Computed values

Q: What does r²SCAN give for Cu3Pt2Co2 (I4mm)?
A: The total magnetic moment per atom is 0.64 Bohr magnetons per atom.

Task: estimate the PBEsol result for FeCoPdMn (I-4m2).
Answer: total magnetic moment per atom 0.15 Bohr magnetons per atom